Pt4SSe5Te2 (P1), neutral Pt-on-Te antisite (site 1 of 2), 24-atom cell by rev-vdW-DF2 => density of states N(E) averaged over approximately E_F ± 0.4 eV 0.252 states/eV per atom
Ca2Zn3Ga4Sn (P-4m2), neutral Zn vacancy (5-fold site), 30-atom cell by EV93 => density of states N(E) averaged over approximately E_F ± 0.4 eV 0.310 states/eV per atom
Hf2Se3 (P-31c, trigonal), neutral native Hf interstitial, 40-atom supercell by DFT (PBEsol) => density of states N(E) averaged over approximately E_F ± 0.4 eV 0.487 states/eV per atom
In2AgNiPd (P3m1, trigonal), Au on the Pd site (next to 6 Ag, 2 In and 3 Ni), 1 in every 6 substituted by r2SCAN meta-GGA => density of states N(E) averaged over approximately E_F ± 0.4 eV 0.456 states/eV per atom
NiNb2 (I4/mcm, tetragonal) by mBEEF => density of states N(E) averaged over approximately E_F ± 0.4 eV 1.026 states/eV per atom
LaMnAl3 (Pm-3m) by HSE06 hybrid DFT => density of states N(E) averaged over approximately E_F ± 0.4 eV 0.254 states/eV per atom
Y2Ru3CoSi4 (P-4m2), Fe substituting for Co, 1 in 4 by DFT (PBEsol) => density of states N(E) averaged over approximately E_F ± 0.4 eV 0.528 states/eV per atom
TlHg2La (Fm-3m, cubic) by DFT (PBEsol) => density of states N(E) averaged over approximately E_F ± 0.4 eV 0.431 states/eV per atom